DFT results

When Br⁻ production by DEA to gas-phase CHBr with CH as the neutral fragment is calculated with CCSD(T)//ωB97X-D3(BJ) (remark: not checked against measurements; a ground state's spin is unsure; spin-contaminated), the thermodynamic threshold energy at 0 K is 0.01 eV.
When the gas-phase dissociative ionization e⁻ + CuCl(PH3) → CuCl + PH3⁺ + 2 e⁻ is calculated with r²SCAN-D4//ωB97X-D3(BJ) (remark: not checked against measurements), the thermodynamic threshold energy at 0 K is 11.71 eV.
We ran r²SCAN-D4//ωB97X-D3(BJ) on the gas-phase dissociative ionization e⁻ + SiMe3(OCH2CF3) → SiMe2(OCH2CF3)⁺ (rearranged) + CH3 + 2 e⁻ (remark: not checked against measurements) and found that its thermodynamic threshold energy at 0 K is 9.67 eV.
We ran CCSD(T)//ωB97X-D3(BJ) on the gas-phase dissociative electron attachment e⁻ + InMe(iBu) → InMe⁻ + iBu (remark: not checked against measurements) and found that its thermodynamic threshold energy at 0 K is 0.79 eV.
We ran PBE0-D3(BJ)//ωB97X-D3(BJ) on the reaction Si(O)H(g) + e⁻ → SiO⁺(g) + H⁻(g) + e⁻ (remark: not checked against measurements) and found that its thermodynamic threshold energy at 0 K is 11.86 eV.
We ran r²SCAN-D4//ωB97X-D3(BJ) on the vapor-phase ion-pair formation reaction [InCl3]2 + e⁻ → [InCl3]⁺ + [InCl3]⁻ + e⁻ (remark: not checked against measurements) and found that its thermodynamic threshold energy at 0 K is 9.56 eV.
When the gas-phase dissociative ionization e⁻ + IrMeCl → IrCl + CH3⁺ + 2 e⁻ is calculated with B2GP-PLYP-D3(BJ)//ωB97X-D3(BJ) (remark: not checked against measurements; a ground state's spin is unsure), the thermodynamic threshold energy at 0 K is 12.46 eV.
We ran B2GP-PLYP-D3(BJ)//ωB97X-D3(BJ) on the gas-phase dissociative ionization e⁻ + AlHBr2 → AlBr2 + H⁺ + 2 e⁻ (remark: not checked against measurements) and found that its thermodynamic threshold energy at 0 K is 16.96 eV.
When the gas-phase dissociative electron attachment e⁻ + AlHEt2 → AlEt2⁻ + H is calculated with B2GP-PLYP-D3(BJ)//ωB97X-D3(BJ) (remark: not checked against measurements), the thermodynamic threshold energy at 0 K is 2.61 eV.
We ran CCSD(T)//ωB97X-D3(BJ) on the gas-phase dissociative electron attachment e⁻ + GeH3F → GeH2F⁻ + H (remark: not checked against measurements) and found that its thermodynamic threshold energy at 0 K is 1.60 eV.
When the gas-phase dissociative ionization e⁻ + ZrEtCl3 → ZrCl3⁺ + C2H5 + 2 e⁻ is calculated with PBE0-D3(BJ)//ωB97X-D3(BJ) (remark: not checked against measurements), the thermodynamic threshold energy at 0 K is 10.56 eV.
We ran CCSD(T)//ωB97X-D3(BJ) on the gas-phase dissociative ionization e⁻ + TaO(NH2)2 → Ta(NH2)2 + O⁺ + 2 e⁻ (remark: not checked against measurements) and found that its thermodynamic threshold energy at 0 K is 21.76 eV.
When H⁻ production by DEA to gas-phase BH2(CF3) with BH(CF3) as the neutral fragment is calculated with ωB97M-V//ωB97X-D3(BJ) (remark: not checked against measurements), the thermodynamic threshold energy at 0 K is 3.85 eV.
We ran PBE0-D3(BJ)//ωB97X-D3(BJ) on the gas-phase dissociative electron attachment e⁻ + GaMe2(AsH3) → GaMe(AsH3)⁻ + CH3 (remark: not checked against measurements) and found that its thermodynamic threshold energy at 0 K is 1.44 eV.
When the gas-phase dissociative ionization e⁻ + InMe(NH3) → In(NH3)⁺ + CH3 + 2 e⁻ is calculated with PBE0-D3(BJ)//ωB97X-D3(BJ) (remark: not checked against measurements), the thermodynamic threshold energy at 0 K is 7.14 eV.
We ran r²SCAN-D4//ωB97X-D3(BJ) on dissociative electron attachment to gas-phase Te(NH2) giving NH2⁻ and Te (remark: not checked against measurements) and found that its thermodynamic threshold energy at 0 K is 1.64 eV.
We ran ωB97M-V//ωB97X-D3(BJ) on dissociative ionization of gaseous Si(NH2) by electron impact yielding Si⁺ + NH2 + 2 e⁻ (remark: not checked against measurements) and found that its thermodynamic threshold energy at 0 K is 12.33 eV.
We ran B2GP-PLYP-D3(BJ)//ωB97X-D3(BJ) on the gas-phase ion-pair formation e⁻ + TiFCl → TiCl⁺ + F⁻ + e⁻ (remark: not checked against measurements) and found that its thermodynamic threshold energy at 0 K is 10.03 eV.
When Cl⁻ production by DEA to gas-phase RuCl(CO) with Ru(CO) as the neutral fragment is calculated with ωB97M-V//ωB97X-D3(BJ) (remark: not checked against measurements; a ground state's spin is unsure), the thermodynamic threshold energy at 0 K is -0.01 eV.
We ran r²SCAN-D4//ωB97X-D3(BJ) on the gas-phase dissociative ionization e⁻ + GaH2(OMe) → GaH(OMe) + H⁺ + 2 e⁻ (remark: not checked against measurements) and found that its thermodynamic threshold energy at 0 K is 16.84 eV.
We ran CCSD(T)//ωB97X-D3(BJ) on Br⁻ production by DEA to gas-phase RuCl2Br with RuCl2 as the neutral fragment (remark: not checked against measurements) and found that its thermodynamic threshold energy at 0 K is -1.38 eV.
We ran B2GP-PLYP-D3(BJ)//ωB97X-D3(BJ) on Cl⁻ production by DEA to gas-phase RuCl(NH2) with Ru(NH2) as the neutral fragment (remark: not checked against measurements) and found that its thermodynamic threshold energy at 0 K is 0.57 eV.
We ran ωB97M-V//ωB97X-D3(BJ) on the gas-phase dissociative ionization e⁻ + LaCl2Br → LaCl2⁺ + Br + 2 e⁻ (remark: not checked against measurements) and found that its thermodynamic threshold energy at 0 K is 10.54 eV.
When the gas-phase dissociative electron attachment e⁻ + SiH(NMe2)2 → SiH(NMe2)⁻ + NMe2 is calculated with ωB97M-V//ωB97X-D3(BJ) (remark: not checked against measurements), the thermodynamic threshold energy at 0 K is 2.08 eV.
We ran CCSD(T)//ωB97X-D3(BJ) on the gas-phase dissociative electron attachment e⁻ + BCl(NEt2) → B(NEt2) + Cl⁻ (remark: not checked against measurements) and found that its thermodynamic threshold energy at 0 K is 0.13 eV.
We ran PBE0-D3(BJ)//ωB97X-D3(BJ) on the gas-phase dissociative ionization e⁻ + Si(vinyl)Cl → SiCl + C2H3⁺ + 2 e⁻ (remark: not checked against measurements) and found that its thermodynamic threshold energy at 0 K is 12.20 eV.
We ran PBE0-D3(BJ)//ωB97X-D3(BJ) on the gas-phase dissociative ionization e⁻ + GaMe(NHtBu) → Ga(NHtBu)⁺ + CH3 + 2 e⁻ (remark: not checked against measurements) and found that its thermodynamic threshold energy at 0 K is 8.70 eV.
We ran B2GP-PLYP-D3(BJ)//ωB97X-D3(BJ) on the gas-phase ion-pair formation e⁻ + AlHMeCl → AlHCl⁺ + CH3⁻ + e⁻ (remark: not checked against measurements) and found that its thermodynamic threshold energy at 0 K is 10.91 eV.
When the gas-phase ion-pair formation e⁻ + ScCl3(OH2) → ScCl2(OH2)⁺ + Cl⁻ + e⁻ is calculated with PBE0-D3(BJ)//ωB97X-D3(BJ) (remark: not checked against measurements), the thermodynamic threshold energy at 0 K is 7.91 eV.
We ran ωB97M-V//ωB97X-D3(BJ) on the gas-phase dissociative ionization e⁻ + InMe(Me-amd) → In(Me-amd)⁺ + CH3 + 2 e⁻ (Me-amd: N,N'-dimethylacetamidinato) (remark: not checked against measurements) and found that its thermodynamic threshold energy at 0 K is 7.94 eV.
We ran B2GP-PLYP-D3(BJ)//ωB97X-D3(BJ) on the gas-phase dissociative electron attachment e⁻ + Rh(hfac)(C2H4)2 → Rh(C2H4)2⁻ + hfac (hfac: hexafluoroacetylacetonato) (remark: not checked against measurements) and found that its thermodynamic threshold energy at 0 K is 3.08 eV.
We ran CCSD(T)//ωB97X-D3(BJ) on the gas-phase dissociative ionization e⁻ + WMe → W⁺ + CH3 + 2 e⁻ (remark: not checked against measurements) and found that its thermodynamic threshold energy at 0 K is 10.23 eV.